Calculated properties

* NiAu5, (100) film, about 13 Å thick ({100} on the underlying tetragonal axes), with Ag for the outermost Au: rev-vdW-DF2 density of states N(E) averaged over approximately E_F ± 0.2 eV 0.494 states/eV per atom
* Ti3TaIn2 (space group #123): r²SCAN+SOC density of states N(E) averaged over approximately E_F ± 0.2 eV 0.626 states/eV per atom
* LaAuGaAl2 (space group Imm2): r²SCAN+SOC density of states N(E) averaged over approximately E_F ± 0.2 eV 0.247 states/eV per atom
* (11-20) AgCrTe2 surface (space group #166), 5.9 Å film: GGA-PBEsol density of states N(E) averaged over approximately E_F ± 0.2 eV 0.290 states/eV per atom, spin polarisation in the vicinity of the Fermi level 95.58 %, largest local magnetic moment (spin contribution) 3.283 Bohr magnetons
* Zr2Ge, (100) film, about 8 Å thick: HSE density of states N(E) averaged over approximately E_F ± 0.2 eV 0.904 states/eV per atom
* SrIr4Ga2Ge4, (001) film, about 9 Å thick (on the ordered crystal's own axes): optB88-vdW density of states N(E) averaged over approximately E_F ± 0.2 eV 0.423 states/eV per atom
* MoCrC (space group P3m1), (11-20) surface, 4.4 Å film: GGA-PBEsol density of states N(E) averaged over approximately E_F ± 0.2 eV 1.172 states/eV per atom
* (10-10) Ti3Ru2Sn3 surface (space group #189), 18.8 Å film: HSE density of states N(E) averaged over approximately E_F ± 0.2 eV 0.462 states/eV per atom